First-principles data

crystal  system  method  remark  result
α-cristobalite SiO<sub>2</sub>(101) with single silanols (one OH per surface Si) at 4.9 per nm²  reaction O-Hf(C5H5)(NMe2)2* + O3 → O-Hf(C5H5)(NMe2)(NMeCH2-OOOH)* (oxidant's insertion; following O-H* + HfCp(NMe2)3 → O-Hf(C5H5)(NMe2)2* + HNMe2; the grafted Hf is bonded to one O of the surface), 1.63 nm² supercell  rev-vdW-DF2//r2SCAN+rVV10  not checked against measurements; an electron probably moves on adsorption; the surface has already gained unpaired spins  energy of adsorption before reaction, with negative values for bound states -0.77 eV
hydrogen-terminated Si(111) surface with one H atom bonded to each topmost Si  reaction Si-H* + InMe3 → Si-InMe2* + CH4 (ligand exchange on a hydrogen-ended surface), cell area 1.15 nm²  HSE06-D3(BJ)//r2SCAN+rVV10  not checked against measurements  energy change on reactant adsorption (adsorbed minus separated) -0.56 eV; ΔE from infinitely separated reactants to infinitely separated products -1.40 eV; pre-desorption reaction energy E<sub>rxn</sub> (vs. separated reactants) -1.57 eV; E<sub>des</sub> of the gas-phase product 0.17 eV
Si<sub>0.5</sub>Ge<sub>0.5</sub>(100)-(2×1) surface, each dimer atom capped by one Cl  etch step (*Ge)(*Si)SiCl2 + HCl(g) → (*Si)SiCl3 + *GeH (HCl breaking the Si-Ge back bond; once the site has reacted with 1 Cl2), 1.22 nm² supercell  HSE06-D3(BJ)//r2SCAN+rVV10  not checked against measurements; includes the strain of a crowded layer; one random arrangement of the alloy  energy of adsorption before the reaction step (negative if bound) -0.19 eV; energy change of reaction from isolated reactants to product, best site found -0.61 eV
Cl-terminated Ge(111)  reaction GeH4(g) + Cl* → H* + GeH3Cl(g) (exchange with a surface group; the two bonds swap partners) at a surface Ge atom, 1.25 nm² supercell  HSE06-D3(BJ)//r2SCAN+rVV10 with a ωB97M-V cluster correction  not checked against measurements  energy of adsorption before reaction, with negative values for bound states -0.18 eV; reaction energy after desorption of the gaseous product, relative to the separated reactants 0.01 eV; pre-desorption reaction energy, from separated reactants to adsorbed products -0.31 eV; desorption energy of the gas-phase product 0.31 eV